Computed values

compound & symmetry & case & method & result \\
\hline
TaCo$_2$ & Fd$\bar{3}$m & -1.5% biaxial strain in the (001) plane & HISS & mean density of states in a window of roughly ±0.2 eV centred on E$_F$ 0.513 states/eV per atom; spin polarization near the Fermi level 12.66 %; largest on-site spin moment 1.895 μ_B \\
Si$_7$C$_5$Ge$_2$ & R3m & at 1 GPa & hybrid DFT (HSE06) & mean density of states in a window of roughly ±0.4 eV centred on E$_F$ 0.155 states/eV per atom \\
CaTiCl$_6$ & R$\bar{3}$ & - & HSE06+BSE & median of the optical transition energies 6.381 eV \\
Au8Zn2Mg & C2/m & on the lattice of Au8Zn2Ga & DFT (PBEsol) & average of the 12 shortest interatomic distances from the Mg site 2.874 Å \\
Sr$_6$TaO$_8$ & Fm$\bar{3}$m & - & DFT (PBEsol) & mean density of states in a window of roughly ±0.4 eV centred on E$_F$ 0.310 states/eV per atom; polycrystalline shear modulus in the Voigt-Reuss-Hill approximation 56.95 GPa; Young's modulus (Voigt–Reuss–Hill average) 140.0 GPa; stiffness matrix element C11 166.2 GPa; stiffness matrix element C12 46.02 GPa; stiffness matrix element C44 54.95 GPa \\
NaScAg$_2$Cl$_6$ & R3 & - & DFT (PBEsol) & polycrystalline shear modulus in the Voigt-Reuss-Hill approximation 8.19 GPa; Young's modulus (Voigt–Reuss–Hill average) 22.78 GPa; stiffness matrix element C11 48.07 GPa; stiffness matrix element C12 31.60 GPa; stiffness matrix element C13 28.13 GPa \\
cadmium hexafluorozirconate & P$\bar{3}$1c & on the lattice of ZnZrF6 & hybrid DFT (HSE06) & calculated direct band gap 8.108 eV \\
MAX-phase V$_2$GaC & - & +1% uniaxial strain along [1-100], other dimensions held & DFT (r2SCAN) & average nearest-neighbor distance 2.184 Å; minimum distance from Ga to its nearest neighbors 2.699 Å; maximum first-shell bond length around gallium 2.939 Å \\